Calculated properties

When rhombohedral Cr8NiCu3S16 [R3m] is calculated with r²SCAN, the magnetic moment at the Ni site is -1.23 μ_B.

When C22H20CuN4O6 [P-1] is calculated with r2SCAN+rVV10, the magnetic moment at the Cu site is 0.63 μ_B.